Simulation summary

At the DFT (PBE) level, Hg4Zn2Se2STe3 (space group Pm, no. 6) (remark: doubtful: it includes the strain energy of another functional's geometry) shows an energy relative to the composition-weighted average of Hg4Zn2Se3Te3 and Hg4Zn2S3Te3 in their Pm forms of -0.762 meV per atom.